First-principles data

At the r²SCAN+rVV10 level, the ligand transfer F* + Si(CH3)3(NMe2) → NMe2* + SiF(CH3)3, which hands NMe2 to a top Si atom (originally bonded to 3 N and 1 F) on (0001) surface of β-Si₃N₄ covered with 6.0 F/nm² and 6.0 NH/nm² (surface unit cell of 1.50 nm²) shows a bond distance of the new N–Si bond in the final state of 1.71 Å.